Computed values

At the optB86b-vdW level, monoclinic InSe shows a volume of 26.4 Å³ per atom. According to DFT (PBEsol), Ir2Ag3 in R-3m has a density of states within about 0.2 eV of the Fermi level of 0.904 states/eV per atom, a shear modulus (Hill average) of 71.52 GPa, a Young's modulus (Hill average) of 192.4 GPa, an elastic constant C11 of 377.3 GPa, an elastic constant C12 of 174.7 GPa and an elastic constant C13 of 124.0 GPa. At the hybrid DFT (HSE06) level, YAgAl in P-6m2, no. 187 (remark: doubtful: it includes the strain energy of another functional's geometry) shows a formation energy of -0.47 eV per atom. At the DFT (r2SCAN) level, GeSiN₂O in Cc, no. 9 shows a mean distance from the Ge site to its 4 nearest neighbours of 1.810 Å.